Sc₂AsPSe₈ [P1] by B3LYP (remark: doubtful) => calculated band gap 1.23 eV
Ta₂CrCo [I4/mmm] by PBEsol => calculated band gap 0.00 eV